DFT results

compound; symmetry; functional; plasma frequency [eV]; rms Fermi velocity [×10⁵ m/s]; resistivity times mean free path [×10⁻¹⁶ Ω m²]; lowest plasma frequency [eV]; highest plasma frequency [eV]; resistivity times mean free path along best axis [×10⁻¹⁶ Ω m²]
Ga8Rh3Tb3; Immm, orthorhombic; DFT (r2SCAN); 3.10; 3.50; 20.3; 2.26; 3.58; 16.1
SrRh6Sb4; P-6m2; DFT (r2SCAN); 3.07; 3.65; 20.7; 3.01; 3.17; 19.0
ZrAu2; P6/mmm; DFT (r2SCAN); 5.56; 6.25; 10.6; 5.03; 6.49; 7.56
GaMgBa; Pnma, orthorhombic; DFT (r2SCAN); 2.83; 3.11; 21.3; 2.48; 3.14; 16.8
ordered CaIn4.5Ga0.5; P4/mmm, tetragonal; DFT (r2SCAN); 5.84; 8.26; 12.8; 4.78; 6.31; 11.3
Pt6WMg; P4/mmm, tetragonal; DFT (r2SCAN); 2.72; 2.90; 22.4; 2.22; 2.94; 18.5
Tm5Si2Sb2; Cmce; DFT (r2SCAN); 2.08; 2.67; 33.7; 1.37; 2.40; 27.8
RuLaSi3; I4mm, tetragonal; DFT (r2SCAN); 4.29; 5.84; 16.9; 3.85; 5.05; 12.4
Zr3Cu2Zn9; Immm; DFT (r2SCAN); 3.32; 4.04; 19.7; 2.62; 3.91; 14.6
In4Ca9N; I4/m, tetragonal; DFT (r2SCAN); 2.18; 2.59; 28.9; 2.07; 2.40; 26.8
Ba2AuAl6Si4; R-3m; DFT (r2SCAN); 2.20; 5.05; 55.7; 1.53; 2.46; 45.0
GaZr4Ge; P4/mcc, tetragonal; DFT (r2SCAN); 3.71; 3.82; 14.6; 3.26; 4.48; 11.3